Simulation summary

Task: estimate the GGA-PBEsol result for Al₃PAs₂ in #44 (at 8 gigapascals).
Answer: volume 20 A^3/atom